DFT results

When Cs4LiCa3Br12 (Im-3m) is calculated with r²SCAN+rVV10, the plasma energy ħω_p is 0.74 eV, the rms electron group velocity at E_F is 1.03 ×10⁵ m/s, the ρ_0 × λ is 97.4 ×10⁻¹⁶ Ω m² and the current spin polarization is -83 %.
When Ga₂ZnNiBa (P4/mmm, #123) is calculated with DFT (r2SCAN), the plasma energy ħω_p is 2.94 eV, the rms electron group velocity at E_F is 4.41 ×10⁵ m/s, the ρ_0 × λ is 27.8 ×10⁻¹⁶ Ω m², the lowest free-carrier plasma energy is 2.66 eV, the largest principal value of ω_p is 3.06 eV and the resistivity–mean free path product along the best axis is 25.5 ×10⁻¹⁶ Ω m².
We ran DFT (r2SCAN) on L10 CoNi (P4/mmm) and found that its plasma energy ħω_p is 7.44 eV, its rms electron group velocity at E_F is 6.11 ×10⁵ m/s, its ρ_0 × λ is 6.46 ×10⁻¹⁶ Ω m², its lowest free-carrier plasma energy is 7.17 eV, its largest principal value of ω_p is 7.57 eV and its resistivity–mean free path product along the best axis is 6.08 ×10⁻¹⁶ Ω m².
We ran DFT (r2SCAN) on Ga₄Y (Imma, #74) and found that its plasma energy ħω_p is 4.87 eV, its rms electron group velocity at E_F is 7.15 ×10⁵ m/s, its ρ_0 × λ is 16.1 ×10⁻¹⁶ Ω m², its lowest free-carrier plasma energy is 4.27 eV, its largest principal value of ω_p is 5.83 eV and its resistivity–mean free path product along the best axis is 12.1 ×10⁻¹⁶ Ω m².
We ran DFT (r2SCAN) on Al₄CoGdSi₂ (P4/mmm, #123) and found that its plasma energy ħω_p is 3.28 eV, its rms electron group velocity at E_F is 5.86 ×10⁵ m/s, its ρ_0 × λ is 28.5 ×10⁻¹⁶ Ω m², its lowest free-carrier plasma energy is 2.97 eV, its largest principal value of ω_p is 3.43 eV and its resistivity–mean free path product along the best axis is 26.9 ×10⁻¹⁶ Ω m².
When AuPt₆Ni₂ (C2/m, #12) is calculated with DFT (r2SCAN), the plasma energy ħω_p is 5.72 eV, the rms electron group velocity at E_F is 5.40 ×10⁵ m/s, the ρ_0 × λ is 8.88 ×10⁻¹⁶ Ω m², the lowest free-carrier plasma energy is 2.05 eV, the largest principal value of ω_p is 7.28 eV and the resistivity–mean free path product along the best axis is 5.56 ×10⁻¹⁶ Ω m².
When Ga₂Ru₂CaB (P4/mmm, #123) is calculated with DFT (r2SCAN), the plasma energy ħω_p is 4.14 eV, the rms electron group velocity at E_F is 5.57 ×10⁵ m/s, the ρ_0 × λ is 16.4 ×10⁻¹⁶ Ω m², the lowest free-carrier plasma energy is 3.92 eV, the largest principal value of ω_p is 4.25 eV and the resistivity–mean free path product along the best axis is 15.6 ×10⁻¹⁶ Ω m².
We ran r²SCAN+rVV10 on SrCaSb2As2 (Pm) and found that its plasma energy ħω_p is 3.00 eV, its rms electron group velocity at E_F is 5.80 ×10⁵ m/s, its ρ_0 × λ is 34.4 ×10⁻¹⁶ Ω m², its lowest free-carrier plasma energy is 1.35 eV, its largest principal value of ω_p is 4.09 eV and its resistivity–mean free path product along the best axis is 20.9 ×10⁻¹⁶ Ω m².
We ran DFT (r2SCAN) on Rh₃Te₂ (Cmcm, #63) and found that its plasma energy ħω_p is 3.63 eV, its rms electron group velocity at E_F is 3.82 ×10⁵ m/s, its ρ_0 × λ is 16.9 ×10⁻¹⁶ Ω m², its lowest free-carrier plasma energy is 3.02 eV, its largest principal value of ω_p is 4.59 eV and its resistivity–mean free path product along the best axis is 10.6 ×10⁻¹⁶ Ω m².
When Sn₄BiTe₃ (I4/mmm, #139) is calculated with r²SCAN+rVV10, the plasma energy ħω_p is 3.98 eV, the rms electron group velocity at E_F is 6.46 ×10⁵ m/s, the ρ_0 × λ is 22.2 ×10⁻¹⁶ Ω m², the lowest free-carrier plasma energy is 3.26 eV, the largest principal value of ω_p is 4.30 eV and the resistivity–mean free path product along the best axis is 18.9 ×10⁻¹⁶ Ω m².
When CuPd₄La₂P₃ (P4̄m2, #115) is calculated with DFT (r2SCAN), the plasma energy ħω_p is 3.51 eV, the rms electron group velocity at E_F is 4.90 ×10⁵ m/s, the ρ_0 × λ is 20.3 ×10⁻¹⁶ Ω m², the lowest free-carrier plasma energy is 1.93 eV, the largest principal value of ω_p is 4.07 eV and the resistivity–mean free path product along the best axis is 15.1 ×10⁻¹⁶ Ω m².
We ran DFT (r2SCAN) on In₂PdSc₆ (P6̄2m, #189) and found that its plasma energy ħω_p is 2.88 eV, its rms electron group velocity at E_F is 3.25 ×10⁵ m/s, its ρ_0 × λ is 22.9 ×10⁻¹⁶ Ω m², its lowest free-carrier plasma energy is 1.48 eV, its largest principal value of ω_p is 4.52 eV and its resistivity–mean free path product along the best axis is 10.1 ×10⁻¹⁶ Ω m².
When In₅Rh₂Ca (Immm, #71) is calculated with DFT (r2SCAN), the plasma energy ħω_p is 4.25 eV, the rms electron group velocity at E_F is 6.29 ×10⁵ m/s, the ρ_0 × λ is 17.8 ×10⁻¹⁶ Ω m², the lowest free-carrier plasma energy is 3.64 eV, the largest principal value of ω_p is 4.99 eV and the resistivity–mean free path product along the best axis is 13.3 ×10⁻¹⁶ Ω m².
When FeCr₂B₂ (Immm, #71) is calculated with DFT (r2SCAN), the plasma energy ħω_p is 2.90 eV, the rms electron group velocity at E_F is 2.69 ×10⁵ m/s, the ρ_0 × λ is 16.6 ×10⁻¹⁶ Ω m², the lowest free-carrier plasma energy is 2.59 eV, the largest principal value of ω_p is 3.12 eV and the resistivity–mean free path product along the best axis is 13.1 ×10⁻¹⁶ Ω m².
When Sc6FeTe2 (P-62m) is calculated with DFT (r2SCAN), the plasma energy ħω_p is 1.96 eV, the rms electron group velocity at E_F is 1.91 ×10⁵ m/s, the ρ_0 × λ is 27.7 ×10⁻¹⁶ Ω m², the lowest free-carrier plasma energy is 1.47 eV, the largest principal value of ω_p is 2.69 eV and the resistivity–mean free path product along the best axis is 16.4 ×10⁻¹⁶ Ω m².
When TiGe (Pnma, #62) is calculated with DFT (r2SCAN), the plasma energy ħω_p is 2.02 eV, the rms electron group velocity at E_F is 3.53 ×10⁵ m/s, the ρ_0 × λ is 44.8 ×10⁻¹⁶ Ω m², the lowest free-carrier plasma energy is 1.98 eV, the largest principal value of ω_p is 2.06 eV and the resistivity–mean free path product along the best axis is 43.7 ×10⁻¹⁶ Ω m².
When V12MoAu3 (Pmmm) is calculated with DFT (r2SCAN), the plasma energy ħω_p is 1.79 eV, the rms electron group velocity at E_F is 1.27 ×10⁵ m/s, the ρ_0 × λ is 21.5 ×10⁻¹⁶ Ω m², the lowest free-carrier plasma energy is 1.55 eV, the largest principal value of ω_p is 1.98 eV and the resistivity–mean free path product along the best axis is 18.0 ×10⁻¹⁶ Ω m².
When Ga₃InMg₄Ba₂ (P4̄m2, #115) is calculated with DFT (r2SCAN), the plasma energy ħω_p is 4.31 eV, the rms electron group velocity at E_F is 5.90 ×10⁵ m/s, the ρ_0 × λ is 16.3 ×10⁻¹⁶ Ω m², the lowest free-carrier plasma energy is 3.62 eV, the largest principal value of ω_p is 4.61 eV and the resistivity–mean free path product along the best axis is 14.3 ×10⁻¹⁶ Ω m².
We ran r²SCAN+rVV10 on Pb₂YbP₂ (R3̄m, #166) and found that its plasma energy ħω_p is 1.29 eV, its rms electron group velocity at E_F is 3.55 ×10⁵ m/s, its ρ_0 × λ is 110 ×10⁻¹⁶ Ω m², its lowest free-carrier plasma energy is 1.15 eV, its largest principal value of ω_p is 1.35 eV and its resistivity–mean free path product along the best axis is 102 ×10⁻¹⁶ Ω m².
When Ti2Co3 (I4/mmm) is calculated with DFT (r2SCAN), the plasma energy ħω_p is 4.01 eV, the rms electron group velocity at E_F is 3.68 ×10⁵ m/s, the ρ_0 × λ is 11.8 ×10⁻¹⁶ Ω m², the lowest free-carrier plasma energy is 3.47 eV, the largest principal value of ω_p is 4.26 eV and the resistivity–mean free path product along the best axis is 10.6 ×10⁻¹⁶ Ω m².
When Ni₂MnCa₂ (C2/m, #12) is calculated with DFT (r2SCAN), the plasma energy ħω_p is 2.93 eV, the rms electron group velocity at E_F is 3.65 ×10⁵ m/s, the ρ_0 × λ is 23.1 ×10⁻¹⁶ Ω m², the lowest free-carrier plasma energy is 2.25 eV, the largest principal value of ω_p is 3.62 eV and the resistivity–mean free path product along the best axis is 17.1 ×10⁻¹⁶ Ω m².
When Ca3YMg4 (P4/mmm) is calculated with DFT (r2SCAN), the plasma energy ħω_p is 4.30 eV, the rms electron group velocity at E_F is 5.43 ×10⁵ m/s, the ρ_0 × λ is 15.2 ×10⁻¹⁶ Ω m², the lowest free-carrier plasma energy is 3.89 eV, the largest principal value of ω_p is 4.48 eV and the resistivity–mean free path product along the best axis is 14.4 ×10⁻¹⁶ Ω m².
When Ga₂Ag₅ (C2/c, #15) is calculated with DFT (r2SCAN), the plasma energy ħω_p is 6.32 eV, the rms electron group velocity at E_F is 9.94 ×10⁵ m/s, the ρ_0 × λ is 12.8 ×10⁻¹⁶ Ω m², the lowest free-carrier plasma energy is 6.02 eV, the largest principal value of ω_p is 6.67 eV and the resistivity–mean free path product along the best axis is 11.6 ×10⁻¹⁶ Ω m².
When ZrTiCu2 (P4/mmm) is calculated with DFT (r2SCAN), the plasma energy ħω_p is 3.95 eV, the rms electron group velocity at E_F is 4.29 ×10⁵ m/s, the ρ_0 × λ is 14.6 ×10⁻¹⁶ Ω m², the lowest free-carrier plasma energy is 2.99 eV, the largest principal value of ω_p is 4.35 eV and the resistivity–mean free path product along the best axis is 12.3 ×10⁻¹⁶ Ω m².